Task: estimate the DFT-HSE06 result for hafnium incorporated on the silicon sublattice adjacent to aluminum incorporated on the silicon sublattice in beta-Si$_{3}$N$_{4}$ (charge 0, spin 1/2, about Cs symmetry, nucleus: Si with 4 N at 1.71 to 1.72 Å, 1.72 Å from the atom with the most spin) (remark: the isotropic part lacks core polarization).
Answer: principal ²⁹Si hyperfine value (smallest in size) 24.5 MHz, principal ²⁹Si hyperfine value (middle in size) 25.0 MHz and principal ²⁹Si hyperfine value (largest in size) 25.8 MHz

Task: estimate the rev-vdW-DF2//r²SCAN+rVV10 result for the reaction Zn(OH)2* → Zn vacancy + Zn(OH)2(g) at a top Zn atom (originally bonded to 5 F) on ZnF$_{2}$(110) (lateral cell area of 1.65 nm²) (remark: not checked against measurements).
Answer: desorption energy of the etch product 3.58 eV

Q: What does r²SCAN+rVV10 + harmonic transition-state theory on rescaled r²SCAN geometries and vibrations give for bromine hopping between interstitial positions in VSi$_{2}$ (P6$_{2}$22) (in its stable configuration Br displaces Si and occupies its site, in the direction of fastest diffusion, which lies in the (001) plane) (remark: not checked against measurements; the lowest interstitial has a host atom off its site, which may take a high barrier to reach; in the undisturbed crystal it would dissolve less, bind to vacancies much more strongly and perhaps move faster; the small cell strains the saddle, raising its energy; most of the impurity would be trapped at vacancies, so a measured diffusivity would be lower)?
A: The log10 of the diffusivity in m²/s (100 °C) is -31.2, the log10 of the diffusivity in m²/s (400 °C) is -20.6, the log10 of the diffusivity in m²/s (800 °C) is -15.7, the activation energy of diffusion (Arrhenius slope at 400 °C) is 1.75 eV and the log10 of the diffusion prefactor D0 in m²/s (400 °C) is -7.5.

Q: What does RPBE//r²SCAN+rVV10 give for the reaction S(g) → S(surface) on initially clean ZrN(100) after adsorption of 14.3 S atoms per nm² (lateral cell area of 0.84 nm²) (remark: not checked against measurements; a rebuilt layer, which a real surface needn't reach; its electronic state is in doubt; the slab may be too thin)?
A: The mean reaction energy (from zero up to this coverage) is -3.56 eV.

Q: What does HSE06 on r²SCAN geometries give for heavily Si-doped InAlP$_{2}$ (P-4m2) with 6.25% substitution on the In sublattice (6.8×10²⁰ cm⁻³) (ordered alloy, periodically repeated neutral dopants, lattice constants fixed at the undoped r2SCAN values, no SOC) (remark: this method missed its lab check)?
A: The optical effective mass along c (undoped host with as many electrons in rigid bands) is 0.353 m_e and the optical effective mass perpendicular to c (undoped host with as many electrons in rigid bands) is 0.482 m_e.

Task: estimate the B3LYP-D4/C-PCM result for the aqueous cleavage of the Si-O bond of Si(OH)3-OPO(OH)2 (a cluster model of phosphosilicate glass) by HF with HCl (extra explicit H2O: 3, etchant: 1 mol/L, preassociated, mechanism: associative) (remark: this method missed its lab check).
Answer: Gibbs energy rise at 25 °C (between the two points that set ωB97M-V's barrier) 51.1 kJ/mol

Task: estimate the PBEsol ΔSCF on r²SCAN+rVV10 geometries result for a Si atom (in C4H13N2Si; bonded to H and 2 N, and to O of the surface) of the adsorbed product of the step O-H* + SiH(NMe2)3 → O-SiH(NMe2)2* + HNMe2 on chlorinated α-Al$_{2}$O$_{3}$(0001) surface with 5.1 nm⁻² terminal Cl and 5.1 nm⁻² bridging OH (at a coverage of 0.73/nm²) (remark: its lab check passed, but had no case like this; the product may have lower forms).
Answer: core-level Si 2p3/2 binding energy (from the vacuum level of the adsorbate-free surface, calibrated to one measured line) 108.45 eV

Task: estimate the TASK on r²SCAN+rVV10 geometries result for a shorted capacitor of polar (Pca21) Hf0.5Zr0.5O2 (111) between Ru(0001) electrodes (6 cation planes thick, ordered alloy, hcp Ru strained to fit the film, abrupt single-domain model, polarization counted from cubic fluorite, with Nb in place of the metal of the electrode's first plane at its top interface, at the bottom electrode) (remark: the same calculation in r2SCAN+rVV10 missed its lab check; includes any change in the interface's bonding).
Answer: change in the electron barrier on polarization switching (pointing away from the electrode minus toward it) -0.26 eV

Q: What does LAK on r²SCAN geometries give for a Ga atom (bonded to 5 O; 3.31 Å from the defect) at interstitial H (charge -1; as a hydroxyl; nearest metals In at 2.6 Å, In at 2.6 Å, In at 2.6 Å, Ga at 2.8 Å and In at 2.9 Å) in amorphous In-Ga oxide (In:Ga = 2:1) (remark: such values missed their lab check; a learned potential made the glass; it may ionize in a larger cell; metals trap two of the electrons, and in HSE06 such forms are almost never as stable as charge +1; the sign means little, as η is near 1)?
A: The quadrupole coupling C_Q of ⁷¹Ga is 8.1 MHz.

Task: estimate the DFT-HSE06 result for nitrogen in an interstitial position adjacent to tin incorporated on the hafnium sublattice in baddeleyite-type HfO$_{2}$ (charge 0, spin 1/2, about C1 symmetry, nucleus: Hf with 6 O at 2.03 to 2.23 Å and 1 N at 2.41 Å, 2.41 Å from the atom with the most spin) (remark: the isotropic part lacks core polarization).
Answer: isotropic ¹⁷⁷Hf hyperfine coupling a 40.4 MHz and axial ¹⁷⁷Hf hyperfine coupling b (A∥ = a + 2b) 5.47 MHz

Task: estimate the PBEsol + harmonic transition-state theory on rescaled r²SCAN geometries and vibrations result for F migration by the interstitial mechanism in Pd (Fm-3m) (under 1 bar of F2, as if the solution stayed dilute and no compound formed) (remark: not checked against measurements; run without spin, though r2SCAN would give the crystal moments).
Answer: log10 of the permeability in atoms/(m s) (100 °C) -9.0, log10 of the permeability in atoms/(m s) (400 °C) 3.4 and log10 of the permeability in atoms/(m s) (800 °C) 9.2

Task: estimate the harmonic transition-state theory on r²SCAN+rVV10//rev-vdW-DF2 result for the reaction AlCpCl2* → AlCpCl* + Cl* on Al-terminated Ni2Al3(10-11) (remark: the same calculation in rev-vdW-DF2 missed its lab check on barriers).
Answer: log10 of the forward rate constant in s⁻¹ (200 °C) 7.6, log10 of the forward rate constant in s⁻¹ (300 °C) 8.2, log10 of the forward rate constant in s⁻¹ (400 °C) 8.6, log10 of the backward rate constant in s⁻¹ (300 °C, per site at unit coverages) 8.0 and log10 of the reaction probability per collision from the gas (300 °C) 0.0